First-principles data

| formula | space group | theory | result |
|---|---|---|---|
| MgY4Zn3 | Pmmm | DFT (r2SCAN) | elastic constant (C44) 19.2 GPa; elastic constant (C55) 47.2 GPa; elastic constant (C66) 47.5 GPa |
| CrGaO6W | P4_2nm | r²SCAN+U | elastic constant (C11) 302 GPa; elastic constant (C12) 207 GPa; elastic constant (C13) 150 GPa; elastic constant (C33) 468 GPa; elastic constant (C44) 117 GPa; elastic constant (C66) 216 GPa |
| AgC2O6Pd | P-1 | DFT (r2SCAN) | elastic constant (C44) 21.0 GPa; elastic constant (C55) 22.0 GPa; elastic constant (C66) 39.9 GPa; elastic constant (C14) -13.3 GPa; elastic constant (C15) 6.2 GPa; elastic constant (C16) -4.9 GPa |
| O9Pb3Ti2Zr | Cm | DFT (r2SCAN) | elastic constant (C44) 69.3 GPa; elastic constant (C55) 25.5 GPa; elastic constant (C66) 44.9 GPa; elastic constant (C15) 32.1 GPa; elastic constant (C25) -11.8 GPa; elastic constant (C35) 34.1 GPa |
| C2H10F10N2Np2 | C2/c | r²SCAN+rVV10 | elastic constant (C44) 31.0 GPa; elastic constant (C55) 17.7 GPa; elastic constant (C66) 15.5 GPa; elastic constant (C15) 13.7 GPa; elastic constant (C25) 11.2 GPa; elastic constant (C35) -0.1 GPa |
| Ge3Se4 | C2/m | DFT (r2SCAN) | elastic constant (C44) 22.6 GPa; elastic constant (C55) 26.0 GPa; elastic constant (C66) 21.7 GPa; elastic constant (C15) 3.3 GPa; elastic constant (C25) -3.7 GPa; elastic constant (C35) 11.0 GPa |
| Al2CoIr | P4/mmm | DFT (r2SCAN) | elastic constant (C11) 373 GPa; elastic constant (C12) 134 GPa; elastic constant (C13) 134 GPa; elastic constant (C33) 396 GPa; elastic constant (C44) 147 GPa; elastic constant (C66) 150 GPa |
| AgCrTiS4 | I212121 | DFT (r2SCAN) | elastic constant (C11) 124 GPa; elastic constant (C12) 58.7 GPa; elastic constant (C13) 69.4 GPa; elastic constant (C22) 128 GPa; elastic constant (C23) 74.7 GPa; elastic constant (C33) 108 GPa |
| CaO6Te2Zn | C2/c | r²SCAN+rVV10 | elastic constant (C46) 3.1 GPa |
| CuIn3Sc4 | P4/mmm | DFT (r2SCAN) | elastic constant (C11) 107 GPa; elastic constant (C12) 59.5 GPa; elastic constant (C13) 63.6 GPa; elastic constant (C33) 103 GPa; elastic constant (C44) 62.2 GPa; elastic constant (C66) 52.9 GPa |
| Te3Y4Zn | Cmmm | r²SCAN+rVV10 | elastic constant (C44) 19.3 GPa; elastic constant (C55) 66.8 GPa; elastic constant (C66) 24.4 GPa |
| Bi6Rh7Y4 | Im-3m | DFT (r2SCAN) | elastic constant (C11) 182 GPa; elastic constant (C12) 85.7 GPa; elastic constant (C44) 51.3 GPa |